When the vacancy-H pair (v_As–H_i) in cubic gallium arsenide (charge 0, atom: Ga with 3 As at 2.49 to 2.69 Å and 1 Ga at 2.79 Å, 2.0 Å from the defect) is calculated with r²SCAN ΔSCF (remark: such values missed their lab check, which had only other elements; one k-point can split like atoms by about 0.3 eV), the Ga 2p binding energy shift with respect to the pristine bulk is -0.22 eV, the initial-state component of the gallium 2p XPS chemical shift, referenced to the defect-free host is -0.11 eV and the screening contribution to the Ga 2p binding-energy shift with respect to the pristine crystal is -0.11 eV.
We ran r²SCAN ΔSCF on a Ga atom (with a share of the trapped electrons; neighbours O at 1.86, 1.95 and 1.96 Å; nearest metal Zn at 2.80 Å; 3.11 Å from the defect) at an O vacancy holding one H (charge -1; as H on metal; the missing O was bonded to 2 Ga and 1 Zn; nearest metals Ga at 1.9 Å, Zn at 2.5 Å, Ga at 2.9 Å, Ga at 3.1 Å and In at 3.6 Å) in am-InGaZnO4 (remark: not checked against measurements; a learned potential made the glass; metals trap two of the electrons, and in HSE06 such forms are almost never as stable as charge +1; includes a lasting rearrangement of the glass; without the cell's charged background, about 0.2 eV higher per unit of positive charge) and found that its Ga 2p BE shift vs. mean Ga BE of the defect-free film is -0.47 eV.
We ran r²SCAN ΔSCF on the C-Cl pair (C_O–Cl_O) in beta-gallium oxide (C2/m) (charge -1, on the O site with 4 Ga at 1.87 to 2.07 Å and the O site with 3 Ga at 1.84 to 1.94 Å, atom: Ga with 1 C at 1.95 Å, 4 O at 1.98 to 2.09 Å and 1 Cl at 2.50 Å, 1.9 Å from the defect) (remark: such values missed their lab check, which had only other elements) and found that its gallium 2p core-electron binding energy minus its value at the same site in the defect-free lattice is -1.02 eV, its Ga 2p core-level binding energy shift relative to the average over Ga sites in the perfect crystal is -1.06 eV, its initial-state contribution to the Ga 2p core-level shift relative to the same site in the perfect crystal is -0.67 eV and its final-state term of the Ga 2p CLS (referenced to the equivalent site in the defect-free bulk) is -0.35 eV.
When a Ga atom (with a share of the trapped electrons; neighbours O at 1.86, 1.97, 1.99 and 1.99 Å; nearest metal In at 2.78 Å; 1.85 Å from the defect) at an O vacancy (charge 0; the missing O was bonded to 2 In and 1 Ga; nearest metals In at 1.6 Å, Ga at 1.9 Å, In at 2.0 Å, Ga at 3.2 Å and Ga at 3.2 Å) in amorphous In-Ga-Zn oxide (In:Ga:Zn = 1:3:2) is calculated with r²SCAN ΔSCF (remark: not checked against measurements; a learned potential made the glass), the Ga 2p BE shift vs. mean Ga BE of the defect-free film is 0.25 eV.
We ran HSE06 ΔSCF on a Ga atom (bonded to 5 O at 1.84 to 2.26 Å; 1.8 Å into the amorphous InGaZn4O7 from the interface) in a stack of amorphous HfO2 on amorphous InGaZn4O7 (remark: atoms' shifts narrowly missed their lab check; one small model of the interface) and found that its ΔE_B(Ga 2p) referenced to the average line position inside the a-InGaZn4O7 layer is -0.46 eV.
We ran HSE06 ΔSCF on r²SCAN geometries on a Ga atom (with a share of the trapped electrons; neighbours O at 1.89, 1.91 and 1.94 Å; nearest metal Zn at 2.93 Å; 2.48 Å from the defect) at interstitial H (charge -1; as a hydroxyl; nearest metals Ga at 2.5 Å, In at 2.5 Å, In at 2.6 Å, In at 2.7 Å and Zn at 2.8 Å) in non-crystalline In–Ga–Zn oxide with [In]:[Ga]:[Zn] = 1:1:4 (remark: not checked against measurements; a learned potential made the glass; it may ionize in a larger cell; metals trap two of the electrons, and in HSE06 such forms are almost never as stable as charge +1; includes a lasting rearrangement of the glass; without the cell's charged background, about 0.2 eV higher per unit of positive charge) and found that its Ga 2p BE shift vs. mean Ga BE of the defect-free film is -1.37 eV.
When a Ga atom (with a share of the trapped electrons; neighbours O at 1.89, 1.92 and 1.97 Å; nearest metal Ga at 2.41 Å; 1.69 Å from the defect) at an O vacancy holding one H (charge -1; as H on metal; the missing O was bonded to 1 In, 2 Ga and 1 Zn; nearest metals Ga at 1.7 Å, Ga at 1.7 Å, Zn at 1.9 Å, In at 2.6 Å and Ga at 3.2 Å) in non-crystalline In–Ga–Zn oxide with [In]:[Ga]:[Zn] = 1:3:6 is calculated with HSE06 ΔSCF on r²SCAN geometries (remark: not checked against measurements; a learned potential made the glass; metals trap two of the electrons, and in HSE06 such forms are almost never as stable as charge +1; without the cell's charged background, about 0.2 eV higher per unit of positive charge), the Ga 2p BE shift vs. mean Ga BE of the defect-free film is -0.19 eV.
When a Ga atom (neighbours O at 1.84, 1.87, 1.89, 1.94 and 2.10 Å; nearest metal Ga at 2.84 Å) in a-In-Ga-O (cation ratio In:Ga = 1:5) (pristine structure from quench run 1) is calculated with r²SCAN ΔSCF (remark: not checked against measurements; a learned potential made the glass), the Ga 2p BE shift vs. mean Ga BE of the defect-free film is -0.51 eV.
We ran r²SCAN ΔSCF on a Ga atom (with a share of the trapped electrons; neighbours O at 1.90, 1.95 and 1.95 Å; nearest metal Ga at 2.50 Å; 1.09 Å from the defect) at an O vacancy holding one H (charge -1; as H on metal; the missing O was bonded to 2 Ga and 2 Zn; nearest metals Ga at 1.1 Å, Ga at 1.7 Å, Zn at 2.5 Å, Ga at 3.2 Å and Zn at 3.4 Å) in a-Ga-Zn-O (cation ratio Ga:Zn = 2:1) (remark: not checked against measurements; a learned potential made the glass; metals trap two of the electrons, and in HSE06 such forms are almost never as stable as charge +1; includes a lasting rearrangement of the glass; without the cell's charged background, about 0.2 eV higher per unit of positive charge) and found that its Ga 2p BE shift vs. mean Ga BE of the defect-free film is -0.38 eV.
We ran HSE06 ΔSCF on r²SCAN geometries on a Ga atom (neighbours O at 1.82, 1.86, 1.89, 2.02 and 2.14 Å; nearest metal Zn at 3.01 Å) in non-crystalline In–Ga–Zn oxide with [In]:[Ga]:[Zn] = 1:2:1 (pristine structure from quench run 3) (remark: not checked against measurements; a learned potential made the glass) and found that its Ga 2p BE shift vs. mean Ga BE of the defect-free film is 0.34 eV.
We ran HSE06 ΔSCF on r²SCAN geometries on a Ga atom (with a share of the trapped electrons; neighbours O at 1.93, 1.95 and 1.99 Å; nearest metal Zn at 2.51 Å; 1.77 Å from the defect) at an O vacancy holding one H (charge -1; as H on metal; the missing O was bonded to 1 In, 2 Ga and 1 Zn; nearest metals Zn at 1.5 Å, Ga at 1.8 Å, Ga at 2.1 Å, Zn at 2.6 Å and In at 3.6 Å) in non-crystalline In–Ga–Zn oxide with [In]:[Ga]:[Zn] = 2:3:1 (remark: not checked against measurements; a learned potential made the glass; metals trap two of the electrons, and in HSE06 such forms are almost never as stable as charge +1; without the cell's charged background, about 0.2 eV higher per unit of positive charge) and found that its Ga 2p BE shift vs. mean Ga BE of the defect-free film is -1.07 eV.
When a Ga atom (bonded to 4 O at 1.82 to 1.90 Å; 2.9 Å from the defect's centre; 6.9 Å into the amorphous InGaZnO4 from the interface) at an O vacancy (charge +2; 5.2 Å into the amorphous InGaZnO4 from the interface) in a stack of bilayer of a-HfO2 on top of a-InGaZnO4 is calculated with PBEsol ΔSCF on HSE06 geometries (remark: atoms' shifts narrowly missed their lab check; one small model of the interface; includes a wider rearrangement of the stack; atoms move off their sites), the core-level shift (CLS) of Ga 2p from its mean binding energy inside the pristine (defect-free) amorphous InGaZnO4 is -0.02 eV, the Ga 2p ΔBE (initial-state part, ref. mean BE inside a-InGaZnO4 without the defect) is -0.03 eV and the final-state relaxation component of the gallium 2p photoemission shift from the average line inside the amorphous InGaZnO4 before the defect is introduced is 0.01 eV.
When a Ga atom (bonded to 4 O at 1.81 to 1.87 Å; 1.0 Å into the amorphous In3GaZn2O8 from the interface) in a stack of bilayer of a-HfO2 on top of a-In3GaZn2O8 is calculated with HSE06 ΔSCF (remark: atoms' shifts narrowly missed their lab check; one small model of the interface), the ΔE_B(Ga 2p) referenced to the average line position inside the a-In3GaZn2O8 layer is -0.04 eV.
We ran LAK ΔSCF on r²SCAN geometries on a Ga atom (neighbours O at 1.83, 1.93, 2.03 and 2.11 Å; H at 1.62 Å; nearest metal In at 3.10 Å; 1.62 Å from the defect) at an O vacancy holding two H (charge 0; as two H on metals; the missing O was bonded to 3 In and 1 Ga; nearest metals Ga at 1.9 Å, In at 2.2 Å, In at 2.3 Å, In at 2.5 Å and In at 3.4 Å) in a-In-Ga-O (cation ratio In:Ga = 2:1) (remark: not checked against measurements; a learned potential made the glass) and found that its Ga 2p BE shift vs. mean Ga BE of the defect-free film is -0.17 eV.